First-principles data

Calculations on the (110) surface of Pt2Pd3Cu (space group P4/mmm) (7.8 Å film) with r2SCAN meta-GGA yield a mean distance to the nearest neighbour of 2.634 Å, a distance between the film's outermost nuclei of 5.915 Å and a shortest distance between two atoms of 2.536 Å.
Calculations on an AgS2(001) slab (space group Pa-3, cubic) (12.2 Å thick layer) with r2SCAN meta-GGA yield a mean distance to the nearest neighbour of 2.212 Å, a distance between the film's outermost nuclei of 10.47 Å and a shortest distance between two atoms of 2.005 Å.
Calculations on a (110) surface slab of NbTi (≈14 Å thick, Nb → Ta substitution at the outermost Nb sites) with DFT (PBEsol) yield a mean distance to the nearest neighbour of 2.722 Å, a height between the outermost atoms of 11.38 Å and a distance from a replaced site to the nearest atom of the rest of the film of 2.697 Å.
Calculations on a sheet of Ag2TeCl6 (space group R-3) (1 layer) with rev-vdW-DF2 yield a mean distance to the nearest neighbour of 2.619 Å, a height between the outermost atoms of 2.940 Å and a lattice constant a of 6.817 Å.
Calculations on the (100) surface of Ta5Pd (space group Cmmm) (6.9 Å film) with r2SCAN meta-GGA yield a mean distance to the nearest neighbour of 2.750 Å, a distance between the film's outermost nuclei of 4.696 Å and a shortest distance between two atoms of 2.665 Å.
With r2SCAN meta-GGA, we obtain for the (10-11) surface of PtAg2 (space group P-3m1) (11.4 Å film) a mean distance to the nearest neighbour of 2.759 Å, a distance between the film's outermost nuclei of 10.88 Å and a shortest distance between two atoms of 2.683 Å.
Calculations on the (101) surface of NdCo2P2 (space group I4/mmm) (7.1 Å film) with DFT (PBEsol) yield a mean distance to the nearest neighbour of 2.299 Å, a distance between the film's outermost nuclei of 6.025 Å and a shortest distance between two atoms of 2.120 Å.
Calculations on a RhW(110) slab (space group P4/mmm, tetragonal) (9.7 Å thick layer) with r2SCAN meta-GGA yield a mean distance to the nearest neighbour of 2.658 Å, a distance between the film's outermost nuclei of 7.614 Å and a shortest distance between two atoms of 2.612 Å.
With DFT (PBEsol), we obtain for a (101) surface slab of SnV8 (approx. thickness: 12 Å, orientation: {310} (parent cubic basis), substitution: Ge for outermost Sn) a mean distance to the nearest neighbour of 2.437 Å, a height between the outermost atoms of 9.965 Å and a distance from a replaced site to the nearest atom of the rest of the film of 2.588 Å.
Calculations on a Pt2B(010) slab (space group Pnnm, orthorhombic) (13.9 Å thick layer) with r2SCAN meta-GGA yield a mean distance to the nearest neighbour of 2.130 Å, a distance between the film's outermost nuclei of 12.86 Å and a shortest distance between two atoms of 2.082 Å.
Calculations on a full-Heusler AuBa2Sb(110) slab (5.7 Å thick layer) with HSE06 hybrid DFT yield a mean distance to the nearest neighbour of 3.360 Å, a distance between the film's outermost nuclei of 2.832 Å and a shortest distance between two atoms of 3.310 Å.
With r2SCAN meta-GGA, we obtain for a SnGaTi4(11-20) slab (space group P-6m2, hexagonal) (6.9 Å thick layer) a mean distance to the nearest neighbour of 2.703 Å, a distance between the film's outermost nuclei of 5.501 Å and a shortest distance between two atoms of 2.626 Å.
Calculations on an ultrathin sheet of γ-palladium chloride (4 monolayers) with rVV10 yield a mean distance to the nearest neighbour of 2.350 Å, a height between the outermost atoms of 18.40 Å and a mean spacing of the layers of 5.221 Å.
Calculations on a HgK2Te2(010) slab (space group C2/m, monoclinic) (3.5 Å thick layer) with HSE06 hybrid DFT yield a mean distance to the nearest neighbour of 2.925 Å, a distance between the film's outermost nuclei of 0.000 Å and a shortest distance between two atoms of 2.605 Å.
With r2SCAN meta-GGA, we obtain for a Pb3S2Te(010) slab (space group C2/c, monoclinic) (19.5 Å thick layer) a mean distance to the nearest neighbour of 2.918 Å, a distance between the film's outermost nuclei of 18.23 Å and a shortest distance between two atoms of 2.752 Å.
With r2SCAN meta-GGA, we obtain for the (100) surface of Zr2RuGe2 (space group P4/mbm) (16.1 Å film) a mean distance to the nearest neighbour of 2.612 Å, a distance between the film's outermost nuclei of 15.38 Å and a shortest distance between two atoms of 2.498 Å.